When MnCu (space group #47) (1:1 superlattice) is calculated with DFT-r2SCAN, the magnetic moment per atom is 1.26 Bohr magnetons per atom.